We ran HSE06 on Cu2GeSTeSe (P1) (remark: doubtful: it includes the strain energy of another functional's geometry) and found that its energy of mixing ΔE<sub>mix</sub> (reference states: Cu<sub>2</sub>GeSSe<sub>2</sub> and Cu<sub>2</sub>GeSTe<sub>2</sub>, both in space group Imm2) is 11.09 meV per atom.